hexagonal Ba5Bi3 in P63/mcm, hexagonal, La substituting for Ba (La_Ba) (14-fold site), 1 out of 20; r²SCAN+D3(BJ)-ATM; DOS within ~0.4 eV of EF: 0.510 states/eV per atom
trigonal SnNbVS6 in P3m1, trigonal, P substituting for S (P_S) (site 5 of 6), 4.17% P-doped; GAM (remark: doubtful: the cells may differ in a second way, such as a distortion that only some of them made, so their differences needn't come from the stated change); DOS within ~0.4 eV of EF: 0.399 states/eV per atom; spin polarization ratio near the Fermi energy: 46.06 %; net spin magnetic moment per cell: 4.297 Bohr magnetons; largest atomic spin magnetic moment: 1.529 Bohr magnetons